DFT results

Task: estimate the PBEsol result for elemental silicon [No. 166] (under -2% of biaxial strain in the (111) plane).
Answer: calculated widest gap near the Fermi level 0.271 eV and calculated gap between filled and empty levels 0.271 eV
In experiments on unstrained Si (Fd-3m), the band gap is 1.11 eV (indirect).

Q: What does PBE+D3(BJ) give for an atomically thin sheet of Mo2S3Se [No. 12] (1 layer)?
A: The cleavage energy is 0.52 J/m2.

Task: estimate the MACE-MPA-0+D3(BJ) (machine-learned potential) result for InGaAl2O6 [No. 8].
Answer: shear modulus (Hill average) 52.01 GPa, Young's modulus (Hill average) 139.7 GPa, highest zone-centre vibration of the computed cell 778.9 cm⁻¹, energy of mixing from GaAlO3 and InAlO3 in the Cm structure 57.48 meV/atom, Poisson's ratio (Hill average) 0.343 and longitudinal speed of sound in a polycrystal 6.528 km/s

Q: What does PBE give for HfMg (11-20) [No. 187] (7.6 Å film)?
A: The calculated band gap is 0.00 eV.